First-principles data

We ran r2SCAN on Ba1 Ca2 Mg1 Zn4 (R-3m) and found that its average net Bader charge per Ba atom is 1.16 e, its average net Bader charge per Ca atom is 1.27 e, its average net Bader charge per Mg atom is 1.21 e and its average net Bader charge per Zn atom is -1.23 e.
We ran r²SCAN+U on Ce1 O6 U1 V1 (P-31c) and found that its average net Bader charge per Ce atom is 2.25 e, its average net Bader charge per U atom is 2.97 e, its average net Bader charge per V atom is 1.98 e and its average net Bader charge per O atom is -1.20 e.
When Gd3 N1 O1 Te2 (Pnma) is calculated with r2SCAN, the average net Bader charge per Gd atom is 1.89 e, the average net Bader charge per O atom is -1.37 e, the average net Bader charge per N atom is -1.74 e and the average net Bader charge per Te atom is -1.29 e.
When Au1 C1 Ti2 V1 (P4/mmm) is calculated with r2SCAN, the average net Bader charge per Ti atom is 1.56 e, the average net Bader charge per V atom is 1.15 e, the average net Bader charge per Au atom is -2.09 e and the average net Bader charge per C atom is -2.17 e.
When C13H18N6O (P-1) is calculated with r²SCAN+rVV10, the average net Bader charge per C atom is 0.55 e, the average net Bader charge per H atom is 0.10 e, the average net Bader charge per O atom is -1.20 e and the average net Bader charge per N atom is -1.27 e.
When Cs1 H1 I3 (P-1) is calculated with r²SCAN+rVV10, the average net Bader charge per Cs atom is 0.83 e, the average net Bader charge per H atom is 0.05 e and the average net Bader charge per I atom is -0.29 e.
When Pd3Ge (Pnma) is calculated with r2SCAN, the average net Bader charge per Pd atom is -0.18 e and the average net Bader charge per Ge atom is 0.55 e.
We ran r²SCAN+U on Cr1 Cs2 Cu3 F12 (R-3m) and found that its average net Bader charge per Cs atom is 0.95 e, its average net Bader charge per Cu atom is 1.46 e, its average net Bader charge per Cr atom is 2.32 e and its average net Bader charge per F atom is -0.72 e.
When Bi2 La1 Pd9 (P4/mmm) is calculated with r2SCAN, the average net Bader charge per La atom is 1.47 e, the average net Bader charge per Pd atom is -0.31 e and the average net Bader charge per Bi atom is 0.66 e.
When Ac1 Cl6 Cs2 K1 (P2_1/c) is calculated with r²SCAN+rVV10, the average net Bader charge per Cs atom is 0.88 e, the average net Bader charge per K atom is 0.86 e, the average net Bader charge per Ac atom is 2.25 e and the average net Bader charge per Cl atom is -0.81 e.
When CrGe (P213) is calculated with r2SCAN, the average net Bader charge per Cr atom is 0.62 e and the average net Bader charge per Ge atom is -0.62 e.
When Ca2MgIr2 (C2/c) is calculated with r2SCAN, the average net Bader charge per Ca atom is 1.34 e, the average net Bader charge per Mg atom is 1.42 e and the average net Bader charge per Ir atom is -2.05 e.
We ran r2SCAN on Zr3Sn2 (P4/mbm) and found that its average net Bader charge per Zr atom is 1.05 e and its average net Bader charge per Sn atom is -1.57 e.
We ran r2SCAN on Cu2 Ga2 La1 Sc1 (P-3m1) and found that its average net Bader charge per La atom is 1.52 e, its average net Bader charge per Sc atom is 1.55 e, its average net Bader charge per Cu atom is -0.79 e and its average net Bader charge per Ga atom is -0.74 e.
When IrTaO4 (I41md) is calculated with r2SCAN, the average net Bader charge per Ir atom is 1.57 e, the average net Bader charge per Ta atom is 2.97 e and the average net Bader charge per O atom is -1.14 e.
We ran r2SCAN on Ba2 Ge1 Rh3 (R-3m) and found that its average net Bader charge per Ba atom is 1.08 e, its average net Bader charge per Rh atom is -0.65 e and its average net Bader charge per Ge atom is -0.22 e.
When Au1 Cu1 Se4 (P2/c) is calculated with r2SCAN, the average net Bader charge per Cu atom is 0.45 e, the average net Bader charge per Au atom is 0.15 e and the average net Bader charge per Se atom is -0.15 e.
When Ni1 P1 Rb1 S4 (I4/mcm) is calculated with r²SCAN+rVV10, the average net Bader charge per Rb atom is 0.84 e, the average net Bader charge per Ni atom is 0.59 e, the average net Bader charge per P atom is 1.54 e and the average net Bader charge per S atom is -0.74 e.
When Ag2 Au3 Ba3 (Cmcm) is calculated with r2SCAN, the average net Bader charge per Ba atom is 1.29 e, the average net Bader charge per Ag atom is -0.45 e and the average net Bader charge per Au atom is -0.99 e.
We ran r2SCAN on Pd5 Pt6 Zn1 (Immm) and found that its average net Bader charge per Pd atom is 0.10 e, its average net Bader charge per Pt atom is -0.21 e and its average net Bader charge per Zn atom is 0.75 e.
We ran r2SCAN on S1 Sn2 Ti6 (P-62m) and found that its average net Bader charge per Ti atom is 0.87 e, its average net Bader charge per Sn atom is -1.60 e and its average net Bader charge per S atom is -2.05 e.
When As1 Cl6 Cu2 (C2/c) is calculated with r²SCAN+U+rVV10, the average net Bader charge per Cu atom is 0.81 e, the average net Bader charge per As atom is 1.36 e and the average net Bader charge per Cl atom is -0.50 e.
We ran r²SCAN+rVV10 on Ba2Ag4GeBi3 (P-4m2) and found that its average net Bader charge per Ba atom is 1.30 e, its average net Bader charge per Ag atom is -0.28 e, its average net Bader charge per Ge atom is -0.30 e and its average net Bader charge per Bi atom is -0.39 e.
We ran r2SCAN on Au6 Cu2 Zn1 (C2/m) and found that its average net Bader charge per Cu atom is 0.38 e, its average net Bader charge per Au atom is -0.24 e and its average net Bader charge per Zn atom is 0.66 e.